Simulation summary

| crystal | space group | method | remark | electron band mass [m_0] |
|---|---|---|---|---|
| tetragonal HgCs2GeSe4 | I-4, #82 | DFT-r2SCAN | - | 0.40 |
| monoclinic Sn2Zn2GeO8 | C2, #5 | DFT-PBEsol | - | 0.23 |
| triclinic FeInBr6 | P-1, #2 | DFT-PBEsol | doubtful | 1.53 |
| tetragonal ZnCaAsF | P4/nmm, #129 | PBEsol+D3(BJ) | - | 0.23 |